Within PBEsol, YInB<sub>2</sub>N<sub>4</sub> (R3m) is found to have an atomic volume of 11.1 Å³/atom.
Within rigid-ion Morse (force field), Sr<sub>3</sub>ZrSn<sub>2</sub>O<sub>9</sub> (Cmmm) (remark: without LO-TO splitting) is found to have a top zone-centre optical mode of 933 cm⁻¹.
Within MS2, WMoN<sub>2</sub> (P3m1) is found to have a DOS within ~0.2 eV of E<sub>F</sub> of 0.664 states/eV per atom.
Pb<sub>2</sub>TeS (R-3m) (+3% biaxial strain in the (0001) plane) was studied in PBE0, where its theoretical E<sub>g</sub> equals 1.48 eV.
Within PET-OMat-S (machine-learned potential), ZnGeN2 (P3m1) is found to have a ΔE<sub>f</sub> of -0.07 eV atom⁻¹.
BaZrAl<sub>6</sub> (P4/mmm) was studied in PBEsol, where its atomic volume equals 20.1 Å³/atom.
Within RPBE, Na<sub>2</sub>TaNbO<sub>6</sub> (P4/m) (remark: doubtful: it includes the strain energy of another functional's geometry) is found to have a ΔE<sub>f</sub> of -2.42 eV atom⁻¹.
WMo (Cmme) (at 12 GPa) was studied in vdW-DF-cx, where its DOS within ~0.2 eV of E<sub>F</sub> equals 0.549 states/eV per atom and its mean magnitude of the group velocity on the Fermi surface equals 7.598 10⁵ m/s.